Relaxed structures from a DFT study of N on As's site next to Sn on Ga's site in GaAs (F-43m)

They can include metastable forms, forms that only their symmetry keeps from distorting, and reference structures, such as a clean host or a free molecule. Many lattices were held, and may come from another functional. Learned potentials proposed many of the starting structures, and made any amorphous part.

A supercell with the defect (107 As, 107 Ga, 1 N and 1 Sn atoms, net moment 1 μB), relaxed in HSE06:
216
Lattice="0 0 -17.0037 17.0042 0 0 0 -17.0043 0" pbc="T T T"
Ga 14.161 -14.161 -16.98
As 1.427 -4.166 -15.689
As 4.165 -1.428 -15.689
As 7.081 -15.595 -15.595
As 12.74 -15.586 -15.584
As 4.26 -12.754 -15.593
As 9.913 -12.752 -15.592
As 15.585 -12.74 -15.584
As 1.419 -9.918 -15.591
As 7.083 -9.916 -15.593
As 12.752 -9.913 -15.592
As 4.244 -7.075 -15.602
As 9.916 -7.083 -15.593
As 15.594 -7.081 -15.595
As 12.754 -4.26 -15.593
As 7.075 -4.244 -15.602
As 9.918 -1.419 -15.591
As 1.45 -15.545 -15.547
As 15.545 -1.45 -15.547
Ga 14.155 -16.981 -14.153
Ga 5.672 -14.174 -14.174
Ga 11.326 -14.167 -14.166
Ga 16.981 -14.155 -14.153
Ga 2.834 -11.341 -14.178
Ga 8.499 -11.334 -14.172
Ga 14.166 -11.326 -14.166
Ga 0.004 -8.496 -14.175
Ga 5.662 -8.496 -14.178
Ga 11.334 -8.499 -14.172
Ga 8.496 -5.662 -14.179
Ga 14.174 -5.672 -14.174
Ga 2.827 -5.612 -14.233
Ga 0.007 -2.854 -14.176
Ga 5.611 -2.828 -14.233
Ga 11.34 -2.834 -14.178
Ga 2.854 -0.007 -14.176
Ga 8.496 -0.005 -14.175
As 4.26 -15.593 -12.754
As 9.913 -15.592 -12.752
As 7.084 -12.754 -12.754
As 12.752 -12.752 -12.752
As 4.25 -9.92 -12.761
As 9.919 -9.919 -12.755
As 15.591 -9.914 -12.752
As 1.426 -7.054 -12.789
As 7.084 -7.084 -12.76
As 12.754 -7.084 -12.754
As 15.593 -4.26 -12.754
As 4.242 -4.243 -12.773
As 9.92 -4.25 -12.762
As 1.416 -1.417 -12.767
As 7.054 -1.426 -12.789
As 15.584 -15.584 -12.739
As 1.418 -12.749 -12.749
As 12.748 -1.418 -12.749
Ga 2.832 -8.491 -11.357
Ga 5.664 -5.664 -11.351
Ga 8.491 -2.832 -11.357
Ga 2.834 -14.178 -11.34
Ga 8.499 -14.173 -11.334
Ga 14.166 -14.166 -11.324
Ga 0.004 -11.328 -11.327
Ga 5.665 -11.338 -11.338
Ga 11.335 -11.335 -11.335
Ga 8.502 -8.502 -11.339
Ga 14.173 -8.499 -11.334
Ga 0.006 -5.673 -11.339
Ga 11.337 -5.665 -11.338
Ga 2.832 -2.832 -11.344
Ga 14.177 -2.834 -11.34
Ga 0.006 -0.006 -11.336
Ga 5.672 -0.006 -11.339
Ga 11.328 -0.005 -11.327
As 1.419 -15.591 -9.919
As 7.083 -15.592 -9.916
As 12.751 -15.591 -9.913
As 4.25 -12.76 -9.92
As 9.919 -12.756 -9.919
As 15.591 -12.752 -9.913
As 1.425 -9.911 -9.912
As 7.086 -9.922 -9.923
As 12.755 -9.919 -9.919
As 4.252 -7.088 -9.932
As 9.922 -7.086 -9.923
As 15.592 -7.083 -9.916
As 1.419 -4.252 -9.923
As 7.087 -4.252 -9.932
As 12.759 -4.25 -9.92
As 4.251 -1.42 -9.923
As 9.91 -1.425 -9.912
As 15.591 -1.419 -9.919
Ga 0.005 -14.175 -8.496
Ga 5.662 -14.179 -8.496
Ga 11.334 -14.173 -8.497
Ga 2.832 -11.355 -8.492
Ga 8.502 -11.34 -8.502
Ga 14.173 -11.334 -8.497
Ga 0.007 -8.493 -8.492
Ga 5.668 -8.508 -8.508
Ga 11.34 -8.502 -8.502
Ga 2.837 -5.674 -8.511
Ga 8.508 -5.668 -8.508
Ga 14.178 -5.662 -8.496
Ga 0.011 -2.832 -8.5
Ga 5.674 -2.838 -8.511
Ga 11.355 -2.833 -8.492
Ga 2.832 -0.011 -8.5
Ga 8.493 -0.007 -8.492
Ga 14.175 -0.005 -8.496
As 4.245 -15.601 -7.077
As 9.916 -15.593 -7.082
As 15.595 -15.595 -7.082
As 1.427 -12.787 -7.056
As 7.085 -12.76 -7.085
As 12.754 -12.755 -7.084
As 4.253 -9.931 -7.088
As 9.923 -9.923 -7.086
As 15.592 -9.917 -7.082
As 1.422 -7.071 -7.072
As 7.094 -7.094 -7.094
As 12.759 -7.085 -7.085
As 4.266 -4.266 -7.104
As 9.931 -4.253 -7.088
As 15.601 -4.245 -7.076
As 1.423 -1.424 -7.076
As 7.07 -1.422 -7.072
As 12.787 -1.427 -7.056
Ga 8.496 -14.179 -5.661
Ga 14.175 -14.175 -5.671
Ga 5.665 -11.351 -5.664
Ga 0.006 -11.341 -5.672
Ga 11.338 -11.339 -5.664
Ga 2.837 -8.511 -5.675
Ga 8.508 -8.509 -5.668
Ga 14.178 -8.496 -5.661
Ga 5.679 -5.679 -5.678
Ga 11.351 -5.665 -5.664
Ga 2.857 -2.857 -5.684
Ga 8.51 -2.837 -5.674
Ga 0.002 -0.002 -5.654
Ga 11.34 -0.006 -5.672
Ga 2.829 -14.232 -5.614
Ga 0.009 -5.647 -5.646
Ga 14.231 -2.829 -5.614
Ga 5.647 -0.01 -5.646
As 12.756 -15.595 -4.258
As 15.594 -12.756 -4.258
As 1.42 -9.922 -4.252
As 7.088 -9.932 -4.253
As 4.265 -7.103 -4.266
As 9.931 -7.088 -4.253
As 7.103 -4.265 -4.266
As 9.922 -1.42 -4.252
As 1.432 -15.687 -4.169
As 7.075 -15.601 -4.245
As 4.243 -12.772 -4.243
As 9.921 -12.76 -4.25
As 12.76 -9.921 -4.25
As 15.601 -7.075 -4.245
As 1.447 -4.232 -4.232
As 12.772 -4.243 -4.243
As 4.231 -1.447 -4.232
As 15.687 -1.432 -4.169
Ga 0.011 -14.179 -2.854
Ga 2.857 -5.683 -2.857
Ga 5.683 -2.857 -2.857
Ga 14.179 -0.011 -2.854
Ga 5.612 -14.233 -2.828
Ga 11.342 -14.179 -2.834
Ga 8.492 -11.357 -2.832
Ga 2.832 -11.343 -2.832
Ga 14.179 -11.342 -2.834
Ga 0.01 -8.5 -2.832
Ga 5.674 -8.511 -2.837
Ga 11.356 -8.492 -2.832
Ga 8.511 -5.674 -2.837
Ga 14.233 -5.612 -2.828
Ga 11.343 -2.832 -2.832
Ga 8.5 -0.011 -2.832
Ga 0.288 -2.692 -2.694
Ga 2.692 -0.288 -2.694
N 1.588 -1.588 -1.595
As 4.164 -15.688 -1.43
As 9.919 -15.591 -1.42
As 15.557 -15.557 -1.448
As 1.417 -12.765 -1.418
As 7.054 -12.788 -1.428
As 12.752 -12.752 -1.417
As 4.252 -9.922 -1.42
As 9.912 -9.913 -1.425
As 15.591 -9.919 -1.42
As 1.423 -7.075 -1.424
As 7.07 -7.071 -1.423
As 12.788 -7.054 -1.428
As 9.922 -4.252 -1.42
As 4.229 -4.229 -1.448
As 15.688 -4.165 -1.43
As 7.075 -1.423 -1.424
As 12.765 -1.417 -1.417
Ga 2.688 -2.688 -0.287
Sn 0.231 -0.231 -0.212
Ga 2.855 -14.175 -0.008
Ga 8.496 -14.175 -0.006
Ga 0.006 -11.336 -0.006
Ga 5.673 -11.34 -0.006
Ga 11.33 -11.33 -0.003
Ga 2.832 -8.5 -0.011
Ga 8.493 -8.493 -0.007
Ga 14.175 -8.496 -0.006
Ga 0.001 -5.654 -0.003
Ga 11.34 -5.673 -0.006
Ga 5.645 -5.645 -0.01
Ga 14.175 -2.855 -0.008
Ga 8.5 -2.832 -0.011
Ga 5.654 -0.001 -0.003
Ga 11.336 -0.006 -0.006
